## WSSe, free-standing 2D crystal
PBE results
directional harmonic mean hole mass ⟨1/mh*⟩⁻¹: 0.460 m₀

## hexagonal SnZnS2 (P-6m2)
rev-vdW-DF2 results
remark: doubtful
directional harmonic mean hole mass ⟨1/mh*⟩⁻¹: 0.511 m₀

## rhombohedral AlBiSc2O6 (R3), shear strain of +6.75% between the [11-20] and [0001] directions
MS2 results
directional harmonic mean hole mass ⟨1/mh*⟩⁻¹: 2.384 m₀

## Pb2SnTiO6 (P4/mmm)
PBE results
directional harmonic mean hole mass ⟨1/mh*⟩⁻¹: 0.486 m₀

## tetragonal SnCdO2 (P4/nmm)
GLLB-SC results
directional harmonic mean hole mass ⟨1/mh*⟩⁻¹: 0.758 m₀

## tetragonal Ti2SrBaO6 (I4mm), shear strain of +4.5% between the [001] and [100] directions
mBJ results
remark: doubtful
directional harmonic mean hole mass ⟨1/mh*⟩⁻¹: 1.500 m₀

## rhombohedral Sc5BN6 (R32)
WC results
directional harmonic mean hole mass ⟨1/mh*⟩⁻¹: 0.687 m₀

## rhombohedral Ge3Si3N8 (R3), biaxial ε∥ = -0.8%, (10-10) plane
PBEsol results
remark: doubtful
directional harmonic mean hole mass ⟨1/mh*⟩⁻¹: 1.411 m₀

## rhombohedral LaSb5O12 (R-3m), biaxial ε∥ = -2.4%, (0001) plane
revPBE results
remark: doubtful
directional harmonic mean hole mass ⟨1/mh*⟩⁻¹: 1.742 m₀

## monoclinic GaScYN3 (Cm), biaxial ε∥ = -2%, (001) plane
PBEsol results
directional harmonic mean hole mass ⟨1/mh*⟩⁻¹: 0.325 m₀
energy difference ΔE with respect to the unstrained lattice: 11.88 meV/atom
average of the two in-plane principal stresses (tension taken as positive): -8.113 GPa

## monoclinic NbTaLi2O6 (C2), [001] axis strained by +1%, remaining dimensions unchanged
PBEsol results
remark: doubtful
directional harmonic mean hole mass ⟨1/mh*⟩⁻¹: 1.496 m₀

## monoclinic ZnCdMg2O4 (Pm)
r2SCAN results
directional harmonic mean hole mass ⟨1/mh*⟩⁻¹: 0.951 m₀

## orthorhombic W2SSe3 (Pmn2_1), biaxial ε∥ = -1.5%, (001) plane
r2SCAN results
directional harmonic mean hole mass ⟨1/mh*⟩⁻¹: 0.833 m₀

## rhombohedral Al3GaInN5 (R3m), biaxial ε∥ = +1%, (0001) plane
PBE results
directional harmonic mean hole mass ⟨1/mh*⟩⁻¹: 0.678 m₀
energy difference ΔE with respect to the unstrained lattice: 2.714 meV/atom
average of the two in-plane principal stresses (tension taken as positive): 3.741 GPa

## rhombohedral Cd3SSe2 (R3), +3% equibiaxial strain in (0001), other strain components zero
PBE+D3(BJ) results
directional harmonic mean hole mass ⟨1/mh*⟩⁻¹: 0.194 m₀

## cubic ZrO2
RPBE results
directional harmonic mean hole mass ⟨1/mh*⟩⁻¹: 0.713 m₀

## monoclinic Al3GaIn2N6 (Cm)
PBE+D3 results
remark: doubtful
directional harmonic mean hole mass ⟨1/mh*⟩⁻¹: 0.588 m₀

## tetragonal Ca3BN3 (P4/mmm)
LDA results
remark: doubtful
directional harmonic mean hole mass ⟨1/mh*⟩⁻¹: 0.603 m₀

## monoclinic GeSi5C6 (Cm)
PBE results
directional harmonic mean hole mass ⟨1/mh*⟩⁻¹: 0.478 m₀

## monoclinic Sn4CdZnO6 (Cm), +1.5% equibiaxial strain in (010), other strain components zero
PBE results
remark: doubtful
directional harmonic mean hole mass ⟨1/mh*⟩⁻¹: 1.990 m₀

## half-Heusler NiScSb (F-43m)
r2SCAN results
directional harmonic mean hole mass ⟨1/mh*⟩⁻¹: 0.310 m₀

## BiInGa2O6 (R3), +3.6% shear strain between [1-100] and [0001]
PBE results
remark: doubtful
directional harmonic mean hole mass ⟨1/mh*⟩⁻¹: 2.146 m₀

## orthorhombic GaLaO3 (Imma), +1.5% axial strain in the [001] direction
PBE results
remark: doubtful
directional harmonic mean hole mass ⟨1/mh*⟩⁻¹: 1.596 m₀

## rhombohedral In2Sc3N5 (R-3m), -1% axial strain in the [0001] direction
vdW-DF-C09 results
directional harmonic mean hole mass ⟨1/mh*⟩⁻¹: 0.408 m₀

## orthorhombic Mg3NAs (Pnma)
PBEsol results
directional harmonic mean hole mass ⟨1/mh*⟩⁻¹: 0.215 m₀

## trigonal SnSi5C6 (P3m1), -2.4% equibiaxial strain in (0001), other strain components zero
TPSS results
directional harmonic mean hole mass ⟨1/mh*⟩⁻¹: 0.590 m₀

## monoclinic TiLi2O3 (C2/c), biaxial ε∥ = -0.8%, (001) plane
PBE results
remark: doubtful
directional harmonic mean hole mass ⟨1/mh*⟩⁻¹: 1.152 m₀

## spinel Sn3N4 (Fd-3m), under 3 GPa
PBE results
remark: doubtful
directional harmonic mean hole mass ⟨1/mh*⟩⁻¹: 0.832 m₀

## WMo3Se4Te4 (Imm2)
rVV10 results
directional harmonic mean hole mass ⟨1/mh*⟩⁻¹: 1.405 m₀

## trigonal Al3As2Sb (P3m1)
PBE+D3(BJ) results
directional harmonic mean hole mass ⟨1/mh*⟩⁻¹: 0.235 m₀

## monoclinic ZnHgMg2S4 (Cm)
r2SCAN+rVV10 results
directional harmonic mean hole mass ⟨1/mh*⟩⁻¹: 0.794 m₀

## Na6S5O (P31m)
PBEsol results
remark: doubtful
directional harmonic mean hole mass ⟨1/mh*⟩⁻¹: 2.189 m₀